At the r²SCAN with semicore states level, a Zn atom (bonded to 4 O at 2.00 to 2.18 Å) in amorphous Ga-Zn oxide (Ga:Zn = 1:5) (defect-free, quenched sample 7) (remark: such values missed their lab check; a learned potential made the glass) shows a nuclear quadrupole coupling constant C_Q of ⁶⁷Zn of 29.0 MHz. According to DFT-r2SCAN, a Zn atom (bonded to 4 O; 3.99 Å from the defect) at interstitial H (charge -1; as H on metal; nearest metals Zn at 1.6 Å, Zn at 1.8 Å, Ga at 3.2 Å, Ga at 3.4 Å and Zn at 3.5 Å) in non-crystalline Ga-Zn oxide of metal composition Ga:Zn = 1:2 (remark: such values missed their lab check; a learned potential made the glass; usually not the lowest form at this charge; includes a lasting rearrangement of the glass) has a nuclear quadrupole coupling constant C_Q of ⁶⁷Zn of 27.4 MHz and a quadrupolar asymmetry of 0.69.